| Formula | Method | Remark | lg(k_rev/s⁻¹) at 300 °C, site-normalised, unit coverages |
|---|---|---|---|
| CHNH(ads) → CH(ads) + NH(ads) on TaSi₂(10-12) with Si termination | harmonic transition-state theory on r2SCAN+rVV10//rev-vdW-DF2 | the same calculation in rev-vdW-DF2 missed its lab check on barriers; the surface itself rearranges | -3.8 |